## Ba2ScIrO6 [Fm-3m]
DFT-r2SCAN results
energy release (−ΔE) on reactive uptake of CO2: 1.41 eV per molecule
first-step gravimetric CO2 capacity: 9.1 %

## CdNi3O6 [R3]
DFT-PBE results
ΔEf: -0.76 eV atom⁻¹